- rhombohedral CGe (R-3m, #166), (0001) biaxial strain, ε = -1.5%: GGA-PBEsol lowest zone-centre optic mode frequency (negative when imaginary) 130.6 1/cm, Tr(κL)/3 at 300 K 158.4 W/m·K, 300 K lattice thermal conductivity (LTC) transverse to the c axis 171.3 W/m·K, phonon thermal conductivity along the c-axis at 300 K 132.4 W/m·K, orientation-averaged phonon thermal conductivity at 300 K for isotopically pure material 238.4 W/m·K
- hexagonal CuLaSn (P6_3mc, #186): PET-MAD-S 1.6 (machine-learned potential) (remark: doubtful: it relaxed to a cell whose proportions differ from the given one's by over 8%) lowest zone-centre optic mode frequency (negative when imaginary) 31.35 1/cm
- rhombohedral N4Si2Zr (R3m, #160): GGA-PBEsol lowest zone-centre optic mode frequency (negative when imaginary) 135.6 1/cm
- orthorhombic ordered Ga0.5Al0.5BN2 (Amm2, #38): optB86b-vdW lowest zone-centre optic mode frequency (negative when imaginary) 196.1 1/cm
- rhombohedral KRhTe2 (R-3m, #166): r²SCAN lowest zone-centre optic mode frequency (negative when imaginary) 89.23 1/cm, Tr(κL)/3 at 300 K 3.558 W/m·K, 300 K lattice thermal conductivity (LTC) transverse to the c axis 4.411 W/m·K, phonon thermal conductivity along the c-axis at 300 K 1.852 W/m·K, orientation-averaged phonon thermal conductivity at 300 K for isotopically pure material 3.602 W/m·K
- cubic AgCu4Nb (F-43m, #216), at the lattice parameters of NbRuCu4: r²SCAN lowest zone-centre optic mode frequency (negative when imaginary) 113.0 1/cm
- hexagonal GeNbW (P-62m, #189): GGA-PBEsol lowest zone-centre optic mode frequency (negative when imaginary) 92.53 1/cm, ab-plane electron-phonon resistivity at 300 K 108.8 μΩ cm, phonon-limited electrical resistivity ρc at 300 K 49.95 μΩ cm, electron-phonon coupling constant λ 0.427, 300 K electron mean free path 3.777 nm
- BeCd4Se3Te2 (Imm2), on the lattice of BeZn4Se3Te2: r²SCAN lowest zone-centre optic mode frequency (negative when imaginary) -39.71 1/cm, mean clamped-ion dielectric constant 6.904, mean long-wavelength refractive index 2.627
- tetragonal CdI4Na2 (I-42m, #121): B3LYP+SOC lowest zone-centre optic mode frequency (negative when imaginary) 22.12 1/cm
- tetragonal CSi (P4_2/mnm, #136), -2% [100] uniaxial strain: GGA-PBEsol lowest zone-centre optic mode frequency (negative when imaginary) 137.5 1/cm, Tr(κL)/3 at 300 K 406.8 W/m·K, 300 K lattice thermal conductivity (LTC) transverse to the c axis 347.6 W/m·K, phonon thermal conductivity along the c-axis at 300 K 525.1 W/m·K, orientation-averaged phonon thermal conductivity at 300 K for isotopically pure material 445.6 W/m·K [experiment: CSi (6H, P63mc): thermal conductivity 4.9 W/(cm K), or 490 W/(m K) (293 K, doping 1e17 cm-3); unstrained CSi (4H, P63mc): thermal conductivity 345 W/(m K) (single crystal, along c, 300 K, semi-insulating); unstrained CSi (α, P63mc): thermal conductivity 490 W/(m K) (in the basal plane)]
- tetragonal NbO10P2Sb (P4mm, #99): GGA-PBEsol lowest zone-centre optic mode frequency (negative when imaginary) -80.64 1/cm, mean clamped-ion dielectric constant 4.083, mean long-wavelength refractive index 2.021, birefringence (ne − no) 0.004
- Ta3Mn3Ir3Al2Tl (Imm2), -0.75% biaxial strain in the (001) plane: GGA-PBEsol lowest zone-centre optic mode frequency (negative when imaginary) 89.11 1/cm